crystal; space group; case; theory; remark; calculated band gap E_g [eV]
monoclinic magnesium carbide (Mg2C3); C2/m, monoclinic; -; optPBE-vdW; -; 1.68
tetragonal intermetallic CuNiGaAl; P4mm, tetragonal; constrained to the PdNiGaAl lattice; DFT-HSE06; -; 0.00
KCuH2; C2/m; +1% uniaxial strain along [001]; RS-DDH; -; 2.91
tetragonal Cs2MoOI5; I4mm, tetragonal; -; DFT-PBEsol; not the ground state; 0.30